Simulation summary

amorphous oxide with a metal composition of In:Ga:Zn = 3:2:1, O atom (bonded to 2 In and 2 Zn; 3.25 Å from the defect) at an O vacancy (charge 0; the missing O was bonded to 1 In, 1 Ga and 1 Zn; nearest metals Zn at 1.5 Å, Ga at 1.7 Å, In at 2.5 Å, In at 3.1 Å and Ga at 3.4 Å) by r²SCAN (remark: such values missed their lab check; a learned potential made the glass) -> ¹⁷O NMR quadrupolar coupling parameter C_Q -1.78 MHz, ηQ 0.54
aqueous conversion of [Ce(C3H5O3)(H2O)7]²⁺ (tricapped trigonal prismatic, doublet, ligand bound by 1 alcohol OH and 1 carboxyl O, protonated at coordinated alcohol O) to [Ce(C3H5O3)(H2O)8]²⁺ (capped square antiprismatic, doublet, ligand bound by 1 carboxyl O, protonated at alcohol O), balanced by liquid water; ligand, in any protonation state: L-lactate by ωB97M-V/SMD//B3LYP-D4 with no outer waters (remark: not checked against measurements) -> ΔG° at 25 °C 9.2 kJ/mol
aqueous H₂O₂/HF oxidation of the Si-H bond, with Si(OSiH₃)(SiH₃)₂-H as a cluster model of the native oxide of silicon, 3 extra explicit H2O, preassociated etchant at 1 mol/L, multistep oxidation by ωB97M-V/SMD//B3LYP-D4 (remark: this method missed its lab check) -> E_elec(RC) rel. to isolated reactants -22.4 kJ/mol, ΔEel(separated reactants → TS1, Si–O formation + 3 H transfers) 26.1 kJ/mol, electronic energy of the adduct intermediate relative to the separated reactants 20.4 kJ/mol, Eel(TS2) − Eel(separated reactants) for H-O bond formation, Si-H and O-O bond cleavage and H transfer 71.4 kJ/mol, relative electronic energy of the product complex (separated reactants set to zero) -476.0 kJ/mol
gaseous SiCpF, name: (cyclopentadienyl)fluorosilicon by binary-encounter-Bethe (BEB) theory on Hartree-Fock orbitals with an ωB97M-V threshold (remark: this method missed its lab check) -> total electron ionization (EI) cross-section maximum 14.4 Å²
hydroxylated alpha-Al₂O₃ (0001) carrying 15.3 × 10¹⁴ bridging OH/cm², band of the bend of OH bonded to two Al (the 6th highest in wavenumber of 7 such; 3 modes per cell) at the reacting site before the step O-H* + (O)2MoF4* → (O)3MoF3* + HF (earlier: MoF6 binds at O-H and loses F as HF, then the grafted group loses F as HF to another O-H), supercell cross-section 1.4 nm² by r2SCAN+rVV10 (remark: such values missed their lab check in r2SCAN+rVV10; less sure, as it couples to atoms that were held) -> harmonic wavenumber of the lowest mode in the band 657 cm^-1, harmonic frequency ω of the band's highest-frequency mode 705 cm^-1, vibrational wavenumber (harmonic, probing field normal to the surface) 664 cm^-1, band position (harmonic, electric vector parallel to the surface) 694 cm^-1
Ge(001) surface with a 2×1 surface unit cell and Cl termination, reaction H(g) + Cl* → HCl(g) (abstraction by a radical) at a surface Sn atom next to Ge, periodic surface cell, 2.56 nm² by transition-state theory on HSE06-D3(BJ)//r2SCAN+rVV10 with a ωB97M-V cluster correction (remark: r2SCAN+rVV10 missed its lab check on barriers) -> log rate (base 10, s⁻¹ per free site) with the gas at 1 Torr as the initial state, at 300 °C 4.6, log rate (base 10, s⁻¹ per free site) with the gas at 1 Torr as the initial state, at 400 °C 4.9, log rate (base 10, s⁻¹ per free site) with the gas at 1 Torr as the initial state, at 500 °C 5.1
the aqueous cleavage of the Si-Si bond of SiF3-Si(OH)3 (a cluster model of silicon) by HF, 3 further explicit waters, etchant at 1 mol/L, associative path by PBE0-D3(BJ)/SMD//B3LYP-D4 (remark: this method missed its lab check) -> Gibbs free energy of activation ΔG‡ at 25 °C for the greatest climb from the reactants or any previously reached minimum (whether or not on the path) 100.9 kJ/mol, log10 k (Eyring, per bond, k in s⁻¹, 25 °C, 1 M etchant) -4.9
adsorbed Ir(cyclo-C(CH₂)CHCHCHCH) on the (100) facet of iridium by rev-vdW-DF2 (remark: an adsorbate's ring lies on the surface, and has nearly left its metal) -> net Bader charge of the adsorbate -0.18 e, ΔΦ (after minus before adsorption) at one adsorbate per 1.19 nm² -1.10 eV, highest harmonic wavenumber of the adsorbate 3105 cm^-1
[Ce(NO₃)(H₂O)₈]³⁺ complex in water, tricapped trigonal prismatic, singlet, ligand bound by 1 O; ligand, in any protonation state: nitrate by ωB97M-V/SMD//B3LYP-D4 with no outer waters -> Wiberg bond order of the Ce–O bond to the ligand 0.59, lowest Ce–O(H2O) WBI 0.41, highest WBI among the Ce–H2O bonds 0.49
(110) face of zinc-blende ZnS covered with one H₂S per outermost zinc atom, with one in three molecules dissociated into SH and H, band of the wag of SH2 bonded to Zn (mixed with the rock of SH2 bonded to Zn; the lower in wavenumber of 2 such; one mode per cell) at the reacting site after the step S-H* + SiMe3(NMe2) → S-SiMe3* + HNMe2, supercell cross-section 1.2 nm² by GGA-PBEsol (remark: not checked against measurements; the product may have lower forms) -> infrared intensity per cell for polarization perpendicular to the surface 0.1 km/mol
Si₀.₅Ge₀.₅(100)-p(2×2) (clean, asymmetric-dimer model), surface Ge atom (bonded to Si and 2 Ge, and to C of the adsorbate; 0.5 Å below the adsorbate-free surface's top heavy atom) beside intact adsorbed C2H4, coverage 0.82 × 10¹⁴ cm⁻² by PBEsol ΔSCF on r2SCAN+rVV10 geometries (remark: one random arrangement of the alloy; a 3p hole stands in for the 3d one) -> EB(Ge 3d5/2) (adsorbate-free surface E_vac = 0, calibrated to one experimental line) 33.91 eV, Ge 3d5/2 core-level shift with respect to the substrate line -0.01 eV
otherwise hydrogen-covered germanium (001)-(2×1) surface, reaction Ga(CH3)2* + H* → GaCH3* + CH4(g) (elimination from an adsorbed fragment; the group's CH3 leaves with the other site's H) at the two atoms of one dimer (Ge-Ga(CH3)2 and Ge-H), periodic surface cell, 2.56 nm² by ωB97M-V//r2SCAN+rVV10 with a CCSD(T) cluster correction (remark: not checked against measurements) -> forward activation energy 1.98 eV, reverse activation energy from the adsorbed products 1.41 eV
clean Al(111) single-crystal surface, ordered monolayer of the thiol C11H25NS (R-SH → RS* + ½ H2, R = 11-aminoundecyl), packing density 4.84 molecules/nm², 1 per supercell by rev-vdW-DF2 (remark: this kind of calculation missed its lab check; such changes were mostly too negative; a thicker slab binds a little more weakly) -> Φ_coated − Φ_uncoated -1.31 eV
hydroxylated h-La₂O₃(0001) with 10.0 OH nm⁻², surface O atom (bonded to 5 La; 3.3 Å below the adsorbate-free surface's top heavy atom) beside the adsorbed product of the step O-Zr(NEtMe)3* + H2O → O-Zr(NEtMe)2(OH)* + HNEtMe (earlier: Zr(NEtMe)4 binds at O-H and loses NEtMe as HNEtMe), coverage 0.83 × 10¹⁴ cm⁻² by PBEsol ΔSCF on r2SCAN+rVV10 geometries (remark: its lab check passed, but had no case like this; one of several forms of this termination; the surface is metastable, as it has a lower form; the substrate's O line converged slowly; the product may have lower forms; a little less sure, as it converged slowly) -> O 1s core-level shift with respect to the substrate line -0.44 eV
Ni(CH₂CHCH) adsorbed on the (010) surface of NiSi with mixed Ni/Si termination (lattice parameters b < a < c) by RPBE//rev-vdW-DF2 (remark: the same calculation in rev-vdW-DF2 missed its lab check) -> formation energy E_f with respect to solid nickel and gaseous CH₄ and H₂ 2.75 eV
N-decorated O vacancy near the SiO₂/Si(001) interface in model 3, d_int = 0.4 Å (in a-SiO₂, from interface #1) by HSE (remark: one site in one model; the defect moves or rebonds away from this site; not checked against measurements) -> passivation energy E_pass vs. molecular N₂ (EF = Ev + Eg/2 of Si, exothermic if negative) -1.58 eV, reaction energy for passivation by NH₃ with release of 3/2 H₂ (EF at Si mid-gap, negative = exothermic) -0.47 eV
α-quartz germania, Y at the Ge position, charge 0, spin 1/2, about C1 symmetry, nucleus: O with 1 Ge at 1.70 Å and 1 Y at 2.08 Å, 2.87 Å from the atom with the most spin by PBEsol on HSE06 geometries (remark: a lower, rearranged state exists) -> ¹⁷O isotropic hyperfine coupling constant -9.72 MHz, A_dip(¹⁷O) (A∥ = A_iso + 2A_dip) -23.0 MHz, CQ(¹⁷O) -4.82 MHz, integrated spin magnetization in the atom's Voronoi volume 0.152 electrons
H interstitial in amorphous In-Ti-O (In:Ti = 5:1), mean across 3 OH sites, each with 2 In and 1 Ti next to its O, Fermi level at the bottom of the conduction band, with respect to ½H₂ by HSE (remark: a learned potential made the glass; not checked against measurements; single trapped electrons weren't searched, and may be lower in hybrids) -> ΔEf (charge +1) -0.72 eV
4H-SiC (space group P63mc), B on C's site next to Si on C's site, in its lowest form at each charge by r²SCAN (remark: not checked against measurements) -> relaxation volume in charge state +1 with the Fermi level at the valence band maximum 17.8 Å3, relaxation volume for q = +1, EF at the CBM 18.2 Å3, change in formation energy per unit tensile biaxial strain in the (001) plane for charge state +1 with the Fermi level at the valence band maximum -367 meV/%, rate of change of the formation energy with uniaxial-stress tensile strain along [100], q = +1, Fermi energy at the valence band edge, lowest value over orientations -241 meV/%, formation energy change per unit tensile strain under [100] uniaxial stress, highest value over orientations, q = +1, EF at the valence band maximum 39 meV/%
crystalline InGaZnO₄ (R3m) at a substitutional Sb doping level of 1.4×10²¹/cm³ (Zn-site fraction 11.1%), crystalline, Ga and Zn in distinct layers, ordered neutral dopants, lattice constants fixed at pristine r2SCAN values, dopant site symmetry m, SOC neglected by r²SCAN (remark: the same calculation in HSE06 missed its lab check; another form is close in energy, and other methods may prefer it) -> electron optical mass parallel to c for the rigid-band host at equal carrier concentration 0.519 m_0, optical effective mass for E ⊥ c (pure host, rigid bands, equal electron count) 0.444 m_0
thermal Ni(tmeda)Cl₂/SiH₄ ALD process for Ni on Ni(111), doses: 10 Pa for 2 s then 100 Pa for 10 s, with 5 s purges, tmeda: tetramethylethylenediamine by a mean-field microkinetic model on r2SCAN+rVV10//rev-vdW-DF2 (worse than guessing on published processes) (remark: this model missed its lab check; the model has no sink for the precursor's carbon, so any that stays limits growth; some by-products' volatility is assumed; the precursor may be bound too weakly, as this method favours another spin; self-limited growth, with solid C favoured) -> net per-cycle Ni growth at 400 °C 6.8 atoms/nm²
Si(111) surface with H termination, reaction SiH3CH3(g) + H* → SiH2CH3* + H2(g) (exchange with a surface group; the two bonds swap partners) at a surface Si atom, periodic surface cell, 1.15 nm² by transition-state theory on r2SCAN+rVV10 (remark: not checked against measurements) -> log rate (base 10, s⁻¹ per free site) with the gas at 1 Torr as the initial state, at 400 °C -14.1, log rate (base 10, s⁻¹ per free site) with the gas at 1 Torr as the initial state, at 600 °C -10.2, log rate (base 10, s⁻¹ per free site) with the gas at 1 Torr as the initial state, at 800 °C -7.7, log rate (base 10, s⁻¹ per free site) with the gas at 1 Torr as the initial state, at 1000 °C -5.9
rhombohedral LaAlO3 (space group R-3c), Ga on La's site, with the pure elements as reservoirs by r2SCAN with HSE06 band edges (remark: not checked against measurements) -> E_form (EF at midgap) 7.06 eV, stable charge state q at midgap EF 0.00 e
HZO (space group Pc), O–Ta defect pair (Oᵢ–Ta_Hf), ordered phase of the alloy, minimum-energy defect configuration at each q by HSE (remark: not checked against measurements) -> minimum principal component of the elastic dipole tensor, charge state -1, Fermi level at the valence band maximum (positive for expansion) -4.3 eV, P2 (principal elastic dipole components ordered P1 ≤ P2 ≤ P3, positive = expansive), q = -1, EF = E_VBM -0.8 eV, maximum eigenvalue of the elastic dipole tensor Pij for q = -1 and EF = E_VBM (positive = expansive) 13.4 eV